Simulation summary

compound  system  method  remark  result
N on O's site in amorphous InGaZnO4 (cooled at 270 K/ps)  at an O site originally bonded to Ga at 1.90 Å, Zn at 1.98 Å, Zn at 2.05 Å, In at 2.19 Å, Fermi level at the conduction band minimum, against ½N2 and ½O2  HSE06 (relaxed in HSE06)  a learned potential made the glass; not checked against measurements, and a related check on crystals missed; one site in one model  charged-state formation energy (q = +1) 5.59 eV; charged-state formation energy (q = 0) 4.77 eV; charged-state formation energy (q = -1) 3.90 eV
α-cristobalite SiO2(101) surface with 4.9 single silanol groups per nm²  ordered monolayer of the aminosilane C11H19NSi (O-H* + R-SiMe2(NMe2) → O-SiMe2R* + HNMe2, R = benzyl), molecules packed at 2.45 per nm², 2 to a cell  optB88-vdW on rev-vdW-DF2 geometries  not checked against measurements  reaction energy per molecule relative to the uncoated surface and gas-phase molecules (negative = favorable) -1.36 eV